Simulation summary

Within r2SCAN meta-GGA, Ta5Sn2Si in I4/mcm is found to have a states at the Fermi level of 0.43 per eV per atom.

Ba4AgZn3 in Pmm2 was studied in r2SCAN meta-GGA, where its states at the Fermi level equals 0.94 per eV per atom.

Within r2SCAN meta-GGA, SrLaPd2As2 in P-3m1 is found to have a states at the Fermi level of 0.24 per eV per atom.

Within r2SCAN meta-GGA, calcium tetraboride in P4/mbm is found to have a states at the Fermi level of 0.13 per eV per atom.

ZnGe13Si17P in P1 was studied in r2SCAN meta-GGA, where its states at the Fermi level equals 0.15 per eV per atom.

Within r2SCAN meta-GGA, CaCo2SbN in Cmcm is found to have a states at the Fermi level of 0.23 per eV per atom.

Within r2SCAN meta-GGA, SrPt3 in R-3m is found to have a states at the Fermi level of 0.54 per eV per atom.

SrCaCuGeSi2 in Fmmm was studied in r2SCAN meta-GGA, where its states at the Fermi level equals 0.14 per eV per atom.

Ti4GaC3 in P63/mmc was studied in r2SCAN meta-GGA, where its states at the Fermi level equals 0.22 per eV per atom.

Within r2SCAN meta-GGA, Sc6Co5Rh in Cmmm is found to have a states at the Fermi level of 0.27 per eV per atom.

Within r2SCAN meta-GGA, YPdZn in Pnma is found to have a states at the Fermi level of 0.47 per eV per atom.

Within r2SCAN meta-GGA, La5PdIn2 in Pbam is found to have a states at the Fermi level of 0.94 per eV per atom.

HfTi3Ru2 in P4/mmm was studied in r2SCAN meta-GGA, where its states at the Fermi level equals 0.65 per eV per atom.

Within r2SCAN meta-GGA, LaCuGa2Al4 in P4/mmm is found to have a states at the Fermi level of 0.24 per eV per atom.

Within r2SCAN meta-GGA, YHf2Co2 in I4/mmm is found to have a states at the Fermi level of 0.58 per eV per atom.

Within r2SCAN meta-GGA, Pt2Cu2Zn7 in Imm2 is found to have a states at the Fermi level of 0.27 per eV per atom.

Within r2SCAN meta-GGA, Mg3Ag7Ga2 in I4/mmm is found to have a states at the Fermi level of 0.25 per eV per atom.

Within r2SCAN meta-GGA, RhZnAl3 in P21/c is found to have a states at the Fermi level of 0.022 per eV per atom.

MgIr3P2 in C2/m was studied in r2SCAN meta-GGA, where its states at the Fermi level equals 0.24 per eV per atom.

Within r2SCAN meta-GGA, Na4Zn2SnGe in Amm2 is found to have a states at the Fermi level of 0.073 per eV per atom.

Within r2SCAN meta-GGA, Mg2Zn4Ga5 in Immm is found to have a states at the Fermi level of 0.33 per eV per atom.

La2TaIr4Ge3 in P-4m2 was studied in r2SCAN meta-GGA, where its states at the Fermi level equals 0.64 per eV per atom.

Within r2SCAN meta-GGA, HfPd2Pt5 in Fmmm is found to have a states at the Fermi level of 0.87 per eV per atom.

Sc2PtSn in P21/m was studied in r2SCAN meta-GGA, where its states at the Fermi level equals 0.19 per eV per atom.

Sr3Ag2In3 in Cmcm was studied in r2SCAN meta-GGA, where its states at the Fermi level equals 0.66 per eV per atom.

MoRu3 in P63/mmc was studied in r2SCAN meta-GGA, where its states at the Fermi level equals 0.98 per eV per atom.

Within r2SCAN meta-GGA, Ba2AgO2Cl2 in I4/mmm is found to have a states at the Fermi level of 0.098 per eV per atom.

Within r2SCAN meta-GGA, ScTaIr2 in Pm is found to have a states at the Fermi level of 0.49 per eV per atom.

Within r2SCAN meta-GGA, Y3RhZn8 in R3m is found to have a states at the Fermi level of 0.41 per eV per atom.

Within r2SCAN meta-GGA, Sr2Au3As in Fmmm is found to have a states at the Fermi level of 0.31 per eV per atom.

Nb3InC in Cmcm was studied in r2SCAN meta-GGA, where its states at the Fermi level equals 0.52 per eV per atom.

Within r2SCAN meta-GGA, Ba2Au3In in Fmmm is found to have a states at the Fermi level of 0.65 per eV per atom.